Computed values

Crystal & Case & Method & Remark & Ta 4f XPS binding energy difference (solid vs. Fermi level minus gas-phase TaF$_{5}$ vs. vacuum level) [eV] \\
\hline
amorphous HfO2 between TaN(001) electrodes & mean line of the regular Ta atoms inside the electrode in a stack & PBEsol ΔSCF on r²SCAN geometries & one small model of the interface & -11.33 \\